r2SCAN0 run on Rb₃Sc₂AlSb₃H₃ (space group R3) finished: RbScSbH–RbAlSbH mixing energy (P3m1 endmembers as reference) = 17.47 meV/atom